DFT results

Calculations on Ba2Cu3O4Cl2 (I4/mmm) with r2SCAN+U yield a spin splitting between the valence band edges of 0.84 eV and an absolute difference between majority- and minority-spin CBM energies of 0.02 eV.

Calculations on AgTiO3 (P-1) with DFT-r2SCAN yield an energy offset ΔE to the next same-spin valence band of 0.07 eV.

Calculations on CaZn (Cmcm) with DFT-r2SCAN yield a magnitude of C_Q(Zn) of 11.4 MHz and a highest NQR transition frequency for Zn of 3.15 MHz.

Calculations on the 193Ir Mössbauer spectrum of La2Ir4ZnAs3 (P-4m2) with DFT-r2SCAN yield a ⟨δ⟩ relative to Ir metal of -0.42 mm/s.

With DFT-r2SCAN, we obtain for RhAuIn2 (P4/mmm) a real permittivity ε′ at 633 nm of -5.9 and an ε″(633 nm) of 17.

With DFT-r2SCAN, we obtain for In2SnO5 (Cmcm) an average partial charge on indium by Bader partitioning of 1.99 e, an average partial charge on tin by Bader partitioning of 2.57 e and an average partial charge on oxygen by Bader partitioning of -1.31 e.

Calculations on ZrTeS (Pm) with r2SCAN+rVV10 yield a Zr 4d contribution to N(E_F) in states per eV per Zr atom of 0.84, a Te 5s contribution to N(E_F) in states per eV per Te atom of 0.011, a Te 5p contribution to N(E_F) in states per eV per Te atom of 0.40 and a S 3p contribution to N(E_F) in states per eV per S atom of 0.18.

With DFT-r2SCAN, we obtain for TaNb12Rh3 (Pmmm) a Ta 5d contribution to N(E_F) in states per eV per Ta atom of 1.08, a Nb 4d contribution to N(E_F) in states per eV per Nb atom of 0.81 and a Rh 4d contribution to N(E_F) in states per eV per Rh atom of 0.46.

With DFT-r2SCAN, we obtain for Y2CoAuC (P4/mmm) a relative change in magnetic moment per unit volumetric strain, (dM/M)/(dV/V) of 2.77 and an incompressibility K of 114 GPa.

With DFT-r2SCAN, we obtain for Cs2UTa3O12 (R-3m) a net magnetic moment μ of 0.0 μB/atom.

Calculations on TaNb6Mo2 (C2/m) with DFT-r2SCAN yield an interband contribution to ε_2 at 0.5 eV of 96, an interband contribution to ε_2 at 0.75 eV of 57, an interband contribution to ε_2 at 1 eV of 38, an interband contribution to ε_2 at 1.25 eV of 25, an interband contribution to ε_2 at 1.5 eV of 22 and an interband contribution to ε_2 at 2 eV of 23.

Calculations on CaCuScTe3 (P2_1/m) with r2SCAN+rVV10 yield an average partial charge on calcium by Bader partitioning of 1.47 e, an average partial charge on copper by Bader partitioning of 0.13 e, an average partial charge on scandium by Bader partitioning of 1.69 e and an average partial charge on tellurium by Bader partitioning of -1.10 e.

With r2SCAN+U, we obtain for CoMnGaO4 (P4122) an E_f of -1.9 eV per atom.

With r2SCAN+U, we obtain for Tl3Cd2NiF9 (P-3m1) a mean Bader atomic volume of thallium of 26.7 Å^3, a mean Bader atomic volume of cadmium of 13.4 Å^3, a mean Bader atomic volume of nickel of 8.6 Å^3 and a mean Bader atomic volume of fluorine of 13.5 Å^3.

With DFT-r2SCAN, we obtain for Na2Te2O7 (Imma) a hole mass along the b-axis of 2.8 m0, a c-axis hole mass m_h,c of 7.6 m0 and a hole effective mass along the a axis of 17 m0.

With r2SCAN+rVV10 shifted to the HSE06 gap, we obtain for C14H21NO4 (P-1) a refractive index (589 nm, 53° from c) of 1.54, a refractive index (589 nm, 37° from c) of 1.79 and an index of refraction at 589 nm along a principal axis tilted 40° from b of 2.06.

With r2SCAN+U+rVV10, we obtain for Cs2RbCoCl6 (Fm-3m) an average partial charge on cesium by Bader partitioning of 0.88 e, an average partial charge on rubidium by Bader partitioning of 0.85 e, an average partial charge on cobalt by Bader partitioning of 1.23 e and an average partial charge on chlorine by Bader partitioning of -0.64 e.

With DFT-r2SCAN, we obtain for BaPd2Zn2 (I4/mmm) an E_f of -0.5 eV per atom.

Calculations on YPd7Si2 (I4/mmm) with DFT-r2SCAN yield a real permittivity ε′ at 633 nm of 6.6 and an ε″(633 nm) of 22.

With r2SCAN+rVV10, we obtain for C5H9BrI5N5O (P-1) an electron occupation of the 2p subshell per carbon atom of 2.1, a DOS-weighted average of E − E_VBM over occupied C 2p states of -6.93 eV, an electron occupation of the 1s subshell per hydrogen atom of 0.4, a DOS-weighted average of E − E_VBM over occupied H 1s states of -8.21 eV, an electron occupation of the 2p subshell per oxygen atom of 5.0 and a DOS-weighted average of E − E_VBM over occupied O 2p states of -5.29 eV.

With DFT-r2SCAN, we obtain for TiVC (Pnma) a plasma energy of 3.58 eV, a root mean square (RMS) electron velocity on the Fermi surface of 3.43 ×10⁵ m/s, a λ × ρ_0 of 13.5 ×10⁻¹⁶ Ω m², a minimum plasma energy ħω_p of 2.33 eV, a ħω_p (max) of 4.71 eV and a resistivity × MFP along the best axis of 7.64 ×10⁻¹⁶ Ω m².

With DFT-r2SCAN, we obtain for TiCoRuSn (F-43m) a cell volume per atom of 15 Å3/atom.

Calculations on Sr3Rh2Pd2As4 (P-3m1) with DFT-r2SCAN yield an average interband ε₂ between 800 and 2500 nm of 16.

With r2SCAN+U, we obtain for Mn2AsPO7 (Cm) a net magnetic moment μ of 0.0 μB/atom.